Computed values

formula; symmetry; theory; result
orthorhombic rubidium hydroxide; #36; r2SCAN; "Pugh ratio (K/G) 2.01; longitudinal sound velocity v_L 3.46 km/s; transverse wave speed c_T 1.90 km/s; average sound velocity 2.11 km/s; T_D 251 K; theoretical minimum κ_L 0.64 W/(m·K)"
rhombohedral ZrLaAs2; #166; r2SCAN; "R at λ = 450 nm 36 %; R at λ = 550 nm 39 %; R at λ = 633 nm 35 %; R at λ = 650 nm 35 %"